PtCuZn3Sn2 (P63/mmc), neutral zinc-on-tin antisite defect, supercell of 42 atoms / DFT (r2SCAN) / average outward displacement of the defect's nearest neighbors: -0.086 Å / maximum host-atom displacement: 0.187 Å